- WCsN2 [Fd-3m]: r²SCANh cell volume per atom 20.6 Å³ per atom
- Al4ThC4 [I4/m]: r2SCAN cell volume per atom 12.5 Å³ per atom
- Mn2La2O3Se2 [I4/mmm]: r2SCAN cell volume per atom 18.0 Å³ per atom
- Al2Nb3ZrC2 [Cm]: r2SCAN cell volume per atom 15.1 Å³ per atom
- Y4GeTe4 [C2/m]: r²SCANh cell volume per atom 31.7 Å³ per atom
- Ag2In2TeSe3 [C2]: r²SCAN+rVV10 cell volume per atom 29.0 Å³ per atom
- InKO [C2/m]: optB86b-vdW cell volume per atom 22.5 Å³ per atom
- WLa4Si5O18 [P1]: r2SCAN cell volume per atom 15.1 Å³ per atom
- Sm10Te19 [P4_2/n]: r²SCAN+rVV10 cell volume per atom 30.3 Å³ per atom
- VScSi [P4/nmm], no spin: r²SCAN+rVV10 cell volume per atom 16.5 Å³ per atom
- Zn6Rh5Mn [Immm]: r2SCAN cell volume per atom 13.5 Å³ per atom
- Fe6ZnInN2 [Fm-3m]: PBEsol cell volume per atom 10.7 Å³ per atom
- As2TeSe2 [C2/m]: r2SCAN cell volume per atom 27.6 Å³ per atom
- ordered AgGaTe1.5Se0.5 [C2]: r²SCAN+rVV10 cell volume per atom 28.7 Å³ per atom
- Al4GaFe7 [P-3m1]: r2SCAN cell volume per atom 12.6 Å³ per atom
- ZrTl2O3 [P2_1/m]: vdW-DF-cx cell volume per atom 17.7 Å³ per atom
- InSc2Se4 [Cmcm]: r2SCAN cell volume per atom 23.8 Å³ per atom
- PaLaBa2O6 [Fm-3m]: r2SCAN cell volume per atom 18.5 Å³ per atom
- Ti2TaNb [Fm-3m]: r2SCAN cell volume per atom 17.8 Å³ per atom
- Ni4Sc5Si6 [Immm]: PBEsol cell volume per atom 14.9 Å³ per atom
- TaZr2Te6 [C2/m]: r2SCAN cell volume per atom 31.0 Å³ per atom
- MoVTi3 [C2/m]: r2SCAN cell volume per atom 16.1 Å³ per atom
- Pt4Te3I4 [P-1]: HSE06+D3 cell volume per atom 28.5 Å³ per atom
- RuZr26O54 [Fm-3m]: r2SCAN cell volume per atom 10.9 Å³ per atom